Computed values

compound	symmetry	functional	calculated direct band gap [eV]
W4Se7Te	Cm	PBE+D3(BJ)	1.108
PbSrZrSnO6	P4/mmm	PBEsol	2.343